Calculated properties

gaseous Si(nPr)(OMe)3, name: trimethoxy(propyl)silane by binary-encounter-Bethe (BEB) theory on G0W0 levels//ωB97X-D3(BJ) (remark: not checked against measurements) => electron energy at the ionization cross section maximum 78 eV
diamond-cubic germanium (Fd-3m, cubic), Bi_Ge-Si_Ge, at the measured lattice, charge +1, C3v symmetry, local vibrational mode: the highest of 2, 2-fold degenerate by r2SCAN meta-GGA => Δω_harm (²⁸Si→³⁰Si at defect Si) -10.5 cm-1
amorphous In-Ga-Zn oxide (In:Ga:Zn = 2:3:1), O atom (bonded to 1 In and 2 Ga at 1.80 to 2.19 Å), defect-free, quenched sample 4 by LAK on r2SCAN geometries (remark: such values missed their lab check; a learned potential made the glass) => C_Q (e²qQ/h) of ¹⁷O 5.24 MHz
Zr substituting for one Co atom at a depth of 0.2 Å in Al/Co-terminated CoAl(110) by RPBE on rescaled rev-vdW-DF2 geometries (remark: the same calculation in rev-vdW-DF2 missed its lab check on pure metals) => formation energy of substitutional Zr on the Co site, referenced to solid Zr and ferromagnetic solid Co 0.46 eV, solute segregation energy (zero at the corresponding site 4.1 Å deep, negative where this site is more stable) -2.11 eV
corundum (alumina), N_O-Cuᵢ, charge +2, spin 1, about C1 symmetry, nucleus: Al with 5 O at 1.81 to 2.03 Å, 1 N at 1.95 Å and 1 Cu at 2.26 Å, 2.26 Å from the atom with the most spin by DD-PBE0 on HSE06 geometries (remark: the isotropic part lacks core polarization) => a_iso(²⁷Al) -7.76 MHz, ²⁷Al anisotropic hyperfine constant b (A∥ = a + 2b) 0.92 MHz
near-interface Si dangling bond (back bonds: 2 Si, 1 O) in HfO₂ on Si(001), 0.4 Å into the Si from interface 1, the upper (001) face of Si against HfO2, total charge 0, reaction: Si-H + HF → Si-F + H2 by HSE06 hybrid DFT (remark: one path at one site in one model; not checked against measurements) => forward activation energy 0.77 eV, back-reaction barrier, E_b,rev 1.77 eV, reaction energy -1.00 eV
reaction Ir(CH2CH)(acac)* → Ir(acac)* + CH2CH* on Ir(100), acac: acetylacetonate by r2SCAN+rVV10//rev-vdW-DF2 (remark: this method puts whole depositions too far uphill) => reaction energy for separately adsorbed reactants and products -0.29 eV
bond-breaking step RuOF₄* → RuF₄* + oxygen adatom on ruthenium (0001) with a preadsorbed C₂H₅ density of 4.9 nm⁻², surface cell area 1.02 nm² by harmonic transition-state theory on r2SCAN+rVV10//rev-vdW-DF2 (remark: the same calculation in rev-vdW-DF2 missed its lab check on clean surfaces' barriers; the layer has a lower arrangement that the search missed; the saddle has no imaginary mode on a rigid slab; the search may have missed a lower arrangement of the layer; may be too fast, as any rise to the separated fragments isn't counted) => log10(k_f/s⁻¹) at 200 °C 10.1, log10(k_f/s⁻¹) at 300 °C 10.6, log10(k_f/s⁻¹) at 400 °C 10.9
the gas-phase protolysis RhCp(CO)2 + CH3C(O)OH → Rh(CH3C(O)O)(CO)2 + CpH by transition-state theory with Eckart tunneling on PW6B95-D3(BJ)//ωB97X-D3(BJ) (remark: the same calculation in ωB97M-V missed its lab check on rates; part of the path wasn't followed, so the barrier may be higher) => log₁₀ of the rate coefficient in cm³ molecule⁻¹ s⁻¹ at 100 °C in the high-pressure limit -28.8, log₁₀ of the rate coefficient in cm³ molecule⁻¹ s⁻¹ at 200 °C in the high-pressure limit -26.0, log₁₀ of the rate coefficient in cm³ molecule⁻¹ s⁻¹ at 300 °C in the high-pressure limit -24.2, log₁₀ of the rate coefficient in cm³ molecule⁻¹ s⁻¹ at 400 °C in the high-pressure limit -22.8
antipolar Pbca phase of ZrO₂ with Zn substituted on 3.12% of the cation sites and 1.56% of the O sites vacant for charge compensation, lattice-matched to the polar phase's (111) plane under +2% biaxial strain, own minimum-energy orientation, cation disorder from a single Zr₃₁ZnO₆₃ SQS by DFT-LDA (remark: not checked against measurements) => energy referenced to the polar Pca21 film 3.9 meV per formula unit
surface reaction SiH₂F(a) → SiH₂(a) + F(a) on the Si termination of HfSi(210) (unit cell axes b < c < a) by harmonic transition-state theory on RPBE//rev-vdW-DF2 => log10(k_f/s⁻¹) at 200 °C 9.8, log10(k_f/s⁻¹) at 300 °C 10.4, log10(k_f/s⁻¹) at 400 °C 10.8, base-10 logarithm of the per-site reverse rate constant in s⁻¹ at 300 °C and unit coverages 5.9
diamond cubic Si (Fd-3m), Pt on Si's site next to interstitial Na, charge 0, spin 1/2, about C1 symmetry by DD-PBE0 on HSE06 geometries (remark: the ground state is unsure) => net spin magnetization summed over all Na sites 0.01 electrons, net spin magnetization summed over all Pt sites 0.19 electrons, net spin magnetization summed over all Si sites 0.80 electrons
(In, La)-codoped w-AlN with In on 16.7% and La on 16.7% of cation sites, σ = 0, monodomain, single SQS configuration, Al₃₂In₈La₈N₄₈ by HSE06 hybrid DFT (remark: not checked against measurements) => e33 1.22 C/m², e31 -0.57 C/m², e15 -0.50 C/m², effective piezoelectric stress coefficient e31,f of a clamped film -1.00 C/m²
reaction MoH2Cp2* → MoHCp2* + H* on Mo(321) precovered with 10.8 H per nm², surface cell area 1.67 nm² by optB88-vdW//rev-vdW-DF2 (remark: the same calculation in rev-vdW-DF2 missed its lab check on clean surfaces' barriers) => TS energy vs. gas-phase reactant -2.57 eV, change in transition-state energy from the clean surface, with both energies relative to the gas 1.58 eV
solution-phase reaction CH₃C(O)OOH + GeH₂F(SiH₃) → CH₃COOH + GeH₂F(OSiH₃) (solvent: water), undissociated solutes at 1 mol L⁻¹ in pure water, no explicit solvent molecules by LC-ωPBE-D3(BJ)/SMD//B3LYP-D4 (remark: checked against only a few measurements) => reaction free energy at 25 °C -445.0 kJ/mol
bare monoclinic HfO2(-111), C atom (bonded to 3 H and Al, and to Hf of the surface) of intact adsorbed AlMe3, coverage 0.76 per nm² by PBEsol ΔSCF on r2SCAN+rVV10 geometries (remark: its lab check passed, but had no case like this) => C 1s core-level binding energy (CLBE, from the surface's pre-adsorption vacuum level, aligned to one measured peak) 288.71 eV